Simulation summary

[DFT-HSE06] Sr2PtIrO6 (space group C2/m), (31-1) surface, ending in O over O, O and Sr, from the bulk band edges: EA = 4.39 eV
[DFT-HSE06] La3YO6 (21-34) (space group R-3), LaO termination above LaO and La2Y2O8, from the bulk band edges: EA = 0.01 eV
[r2SCAN+rVV10] C5H4N2O5Pb (0 1 1) (space group P21/c), HO termination above CN (out of C2H5ON2), CH5ON (out of C2H5ON2) and C, from the bulk band edges: EA = 3.38 eV
[DFT-HSE06] potassium dodecafluoro-closo-dodecaborate (0 1 1) (space group C2/c), F (out of B2F) termination above half a layer of F, F (out of 3 F), B, B, BF, F, 2 F (out of 3 F), half a layer of F, 2 B (out of B2F) and BF, from the bulk band edges: EA = 4.21 eV
[DFT-HSE06] CaBiO2F (1 0 0) (space group P21/m), F termination above CaBi, from the bulk band edges: EA = 2.80 eV
[r2SCAN+rVV10] SnGe3Te4 (space group Pmn21), (100) surface, ending in SnGeTe2 over Ge2Te2, from the bulk band edges: EA = 3.71 eV
[DFT-HSE06] beta-tungsten disilicide (10-10), half a layer of Si termination above W, from the bulk band edges: EA = 3.86 eV
[DFT-HSE06] ordered CuGa0.5Al0.5O2 (11-20) (space group P-3m1), Cu2GaAlO4 termination above Cu2GaAlO4, from the bulk band edges: EA = 2.58 eV
[r2SCAN+U] NiV2Te2O10 (0 1 0) (space group P-1), Te termination above O, from the bulk band edges: EA = 4.97 eV
[DFT-HSE06] CsV(SO4)2 (space group P-3), (10-10) surface, ending in O over SO, from the bulk band edges: EA = 4.53 eV
[DFT-HSE06] PbC2O4·2H2O (1 0 0) (space group Pnma), 2 O termination above 2 H, from the bulk band edges: EA = 2.18 eV
[DFT-r2SCAN] GaMo4Se8 (3 1 1) (space group F-43m), Se termination above Se, Ga (out of GaMo) and 2 Mo, from the bulk band edges: EA = 4.97 eV
[DFT-HSE06] Cs3CdCl5 (1 1 0) (space group I4/mcm), Cs2Cl2 termination above CsCl2, from the bulk band edges: EA = 1.88 eV
[DFT-r2SCAN] antiperovskite Ca3BiN (1 0 0) (space group Pm-3m), half a layer of Ca2N termination above CaBi, from the bulk band edges: EA = 1.46 eV
[r2SCAN+U+rVV10] Mn(OH)Cl (space group Pnma), (100) surface, ending in Cl (out of OHCl) over Mn, OH (out of OHCl), OHCl, Mn, Mn, OHCl and OHCl, from the bulk band edges: EA = 3.53 eV
[DFT-HSE06] copper magnesium tin selenide (0 0 1) (space group I-4), Sn (out of CuSn) termination above 2 Se, from the bulk band edges: EA = 4.50 eV
[DFT-r2SCAN] SrAgTeF (1 0 2) (space group P4/nmm), AgF termination above Te, from the bulk band edges: EA = 2.51 eV
[DFT-r2SCAN] X1-lanthanum oxyorthosilicate (1 0 0), O termination above La, from the bulk band edges: EA = 0.21 eV
[DFT-HSE06] SrGa2(P2O7)2 (0 0 1) (space group P-1), half a layer of SrGa termination above O, from the bulk band edges: EA = 0.15 eV
[DFT-HSE06] thallium fluoride (1 0 0) (space group Pbcm), Tl termination above F, from the bulk band edges: EA = 2.44 eV
[DFT-HSE06] ordered Mg0.5Zn0.5Se (1 1 2) (space group P-4m2), MgZnSe2 termination above MgZnSe2, from the bulk band edges: EA = 3.65 eV
[DFT-HSE06] ordered Hg0.25Zn0.75Se (1 0 0) (space group Pmn21), HgZnSe2 termination above Se, from the bulk band edges: EA = 4.32 eV
[DFT-r2SCAN] Hf2Pd2InSb (1 0 0) (space group I-42d), half a layer of Pd termination above Hf2InSb, from the bulk band edges: EA = 3.79 eV
[DFT-HSE06] Ba2V2O7 (space group P-1), (010) surface, ending in O over O, O, O and BaO, from the bulk band edges: EA = 2.96 eV